First-principles data

[vdW-DF2] (001)-oriented Zr₈CN₂ surface in C2/m, 4.9 Å thick film: density of states within about 0.2 eV of the Fermi level = 1.073 states/eV per atom
[HSE06 hybrid DFT] Ti₄Mo₃ in C2/m: density of states within about 0.2 eV of the Fermi level = 0.878 states/eV per atom
[HSE06 hybrid DFT] BaSrAg₂Zn₂ in P3̄m1: density of states within about 0.2 eV of the Fermi level = 0.535 states/eV per atom
[TASK] AuCu₂Zn in Pmm2: density of states within about 0.2 eV of the Fermi level = 0.247 states/eV per atom, mean Fermi velocity = 11.06 10⁵ m/s
[DFT-LDA] plutonium ditelluride (PuTe₂) in P4/nmm: density of states within about 0.2 eV of the Fermi level = 2.482 states/eV per atom, spin polarisation near the Fermi level = 93.45 %, largest spin moment on one atom = 4.966 μB
[HSE06 hybrid DFT] (110)-oriented YScCu₂ surface in P4/mmm, 4.7 Å thick film (remark: doubtful): density of states within about 0.2 eV of the Fermi level = 0.737 states/eV per atom
[HSE06 hybrid DFT] Ta4GaAlC2 in P-6m2, (11-20) surface, 4.6 Å film: density of states within about 0.2 eV of the Fermi level = 0.236 states/eV per atom
[r²SCAN+SOC] Hf3Zr2C5 in I4/mmm, (110) surface, 4.6 Å film: density of states within about 0.2 eV of the Fermi level = 0.090 states/eV per atom
[DFT (PBEsol)] (100)-oriented Ta₆Nb₅ surface in C2/m, 17.6 Å thick film: density of states within about 0.2 eV of the Fermi level = 1.286 states/eV per atom
[N12] (110)-oriented Ba₂LuWO₆ surface in Fm3̄m, 11.7 Å thick film: density of states within about 0.2 eV of the Fermi level = 0.415 states/eV per atom
[HSE06 hybrid DFT] SrPtAs, thin film exposing the (112̄0) face, ~11 Å thick, indexed on the ordered crystal's axes, outermost Sr replaced by Ca: density of states within about 0.2 eV of the Fermi level = 0.307 states/eV per atom
[HSE06 hybrid DFT] (100)-oriented Ca₂Pd₂Bi surface in P4/mbm, 11.6 Å thick film (remark: doubtful): density of states within about 0.2 eV of the Fermi level = 0.294 states/eV per atom